First-principles data

compound & case & theory & remark & breaking O–O bond length in the transition state [Å] & imaginary frequency of the transition state (magnitude, rigid slab) [cm⁻¹] & Bader charge on the adsorbate in the transition state (net) [e] & zero-point energy correction to the forward activation energy [eV] \\
\hline
splitting of an adsorbed O$_{2}$ molecule into 2 O adatoms on Ru(10$\bar{1}$5) & - & rev-vdW-DF2 & it probably has a faster way to split & 1.51 & 331 & -0.84 & -0.02 \\
dissociation of adsorbed O$_{2}$ into 2 adsorbed O atoms on Rh(111) at an O precoverage of 9.9 nm⁻² & 1.01 nm² surface supercell & rev-vdW-DF2 & the layer rearranges into a higher form than its reference, and a lower one may exist; the search may have missed a lower arrangement of the layer & 1.81 & 341 & -0.87 & -0.03 \\
the reaction OOH* → OH* + O* on Cu(111) & - & rev-vdW-DF2 & - & 1.63 & 197 & -0.70 & -0.02 \\
the reaction O2* → 2 O* on Al-terminated RuAl(100) & - & rev-vdW-DF2 & it probably has a faster way to split; the saddle is mainly another motion than the bond's breaking & 1.50 & 30 & -1.66 & -0.01 \\